Simulation summary

r²SCAN+rVV10 gives a Ti_Ta center (site 1 of 2) in TaNbAsP [Pc] (1-in-8 replacement) a theoretical HOMO-LUMO gap of 0.000 eV.
r²SCAN+D3(BJ) predicts that a neutral Bi-on-Sr antisite in Sr2Bi2O5 [P21/c] (36-atom cell, from the pure elements) (remark: doubtful: it includes the strain energy of another functional's geometry) has a formation enthalpy of 6.01 eV.
rev-vdW-DF2 predicts that the (11-20) surface of HfZrAsP [P-3m1] (7.4 Å film) has an electron work function of 4.31 eV.
DFT-PBEsol gives Cd substituting for Fe in La2FeAlO6 [C2/m] (1 in 4) (remark: not the ground state) a largest on-site spin moment of 3.835 μ_B.
AM05 gives an Au_Pd center in Pd2Cu3 [C2/m] (1-in-12 replacement) a density of electronic states g(E) within roughly 0.4 eV on either side of the Fermi level of 0.396 states/eV per atom.
DFT (LDA) gives Mg4NbRh5(101) [P4/mmm] (12.2 Å thick) an electron work function of 3.67 eV.
DFT-r2SCAN gives Rb2CuAuCl2Br4 [I4/mmm] a reciprocal of the direction-averaged inverse hole effective mass of 0.260 mₑ.
r²SCAN+rVV10 predicts that a neutral Ni vacancy (next to 1 Ge and 11 Ni) in Ni8Ge [I4/mmm] (27-atom cell, Ge-rich) (remark: doubtful: it includes the strain energy of another functional's geometry) has a formation enthalpy of 1.67 eV.